Task: estimate the HSE06+D3 result for C4H6N6S3 (space group C2/c).
Answer: calculated band gap 2.92 eV

Q: What does rVV10 give for C12H12Te4 (space group C2/m, no. 12) (under an applied pressure of 4.5 GPa)?
A: The volume is 11.1 Å³/atom.

Task: estimate the LAK result for SnCdSSe (space group P2/m, no. 10).
Answer: calculated band gap 0.32 eV

Q: What does BEEF-vdW give for Cr2B3 (space group Cmcm, no. 63)?
A: The density of states within about 0.2 eV of the Fermi level is 0.670 states/eV per atom.

Q: What does DFT (r2SCAN) give for Sr2PtZn3Ga4 (space group P-4m2, no. 115)?
A: The lattice constant a is 4.342 Å, the lattice constant c is 10.63 Å, the density is 7.000 g/cm³ and the mean distance to the nearest neighbour is 2.715 Å.

Q: What does DFT (r2SCAN) give for Sc6Ru4FeCo (space group P4/mmm, no. 123) (uniaxial strain ∥ [100]: +1%)?
A: The density of states within about 0.4 eV of the Fermi level is 0.684 states/eV per atom, the spin polarisation near the Fermi level is -28.04 % and the largest spin moment on one atom is 2.783 μB.

Q: What does DFT-PBEsol give for ZnGaAlS4 (space group I-4) (at 1 GPa)?
A: The static dielectric constant is 8.6.

Q: What does PBEsol+SOC give for KUCuS3 (space group Cmcm, no. 63) (uniaxial strain ∥ [001]: +0.5%)?
A: The magnetic moment is 0.28 μB/atom.

Q: What does LAK give for ZrS (space group P4/nmm, no. 129) ((110) in-plane biaxial strain of -3%)?
A: The density of states within about 0.2 eV of the Fermi level is 0.618 states/eV per atom, the mean Fermi velocity is 4.485 10⁵ m/s, the energy relative to the unstrained cell is 30.11 meV/atom and the mean in-plane stress, positive in tension is -9.368 GPa.

Task: estimate the AM05 result for Pd3Au2AgIn2 (space group R3m, no. 160) (remark: doubtful: it includes the strain energy of another functional's geometry).
Answer: formation energy -0.33 eV/atom

Task: estimate the rVV10 result for C28H24N2O4Te4 (space group P-1, no. 2).
Answer: electron effective mass 0.71 m_e

Q: What does r²SCAN+D3(BJ)-ATM give for SnSb6Te10 (space group R-3m, no. 166)?
A: The calculated band gap is 0.34 eV.